Simulation summary

Calculations on a Ge3PtSr(100) slab (I4mm) with DFT-r2SCAN yield an E_ads(H) from r2SCAN of -0.156 eV, a r²SCAN adsorption energy of CO of -0.99 eV and an atomic hydrogen adsorption energy minus CO adsorption energy from the r²SCAN meta-GGA of 0.83 eV.